Calculated properties

With r²SCAN, we obtain for rhombohedral ZnRh2Ba2 [#166] (-2.4% (0001) biaxial strain) a lowest zone-center optical phonon frequency (negative if imaginary) of 20.28 1/cm.